Task: estimate the HSE06 result for ZrSiNbN3 [P3m1] (remark: without LO-TO splitting).
Answer: maximum zone-center phonon frequency (no LO-TO splitting) 748 cm-1

Q: What does r²SCAN give for Ga2In3P2Sb3 [R3m] ([0001] axis strained uniaxially by -1%) (remark: without LO-TO splitting)?
A: The maximum zone-center phonon frequency (no LO-TO splitting) is 323 cm-1.

Q: What does PET-OMAD-S (machine-learned potential) give for Al2InSc2N5 [R3m] (remark: without LO-TO splitting)?
A: The maximum zone-center phonon frequency (no LO-TO splitting) is 709 cm-1.

Task: estimate the PBEsol result for Pt3Ta2 [I4/mmm] (remark: without LO-TO splitting).
Answer: maximum zone-center phonon frequency (no LO-TO splitting) 190 cm-1